DFT results

Compound & Space group & System & Method & Result \\
\hline
La2ScAlO6 & I4/m, tetragonal & (001)-plane biaxial strain: +2% & MACE-MPA-0 (machine-learned potential) & strain energy 8.543 meV/atom; mean in-plane stress σ_∥ (positive = tensile) 5.377 GPa \\
BaNi2As2 & C2/m, monoclinic & (001)-plane biaxial strain: +1% & CHGNet 0.3.0 (machine-learned potential) & strain energy 0.332 meV/atom; mean in-plane stress σ_∥ (positive = tensile) 0.091 GPa \\
YSc2In3N6 & C2/m, monoclinic & (010)-plane biaxial strain: +1% & PBEsol & strain energy 2.628 meV/atom; mean in-plane stress σ_∥ (positive = tensile) 3.775 GPa \\
Ti2GeO6 & C222 & -1.2% uniaxial strain along [100] & rigid-ion Morse (force field) & strain energy 0.555 meV/atom; σ_uniaxial (tensile > 0) -0.797 GPa \\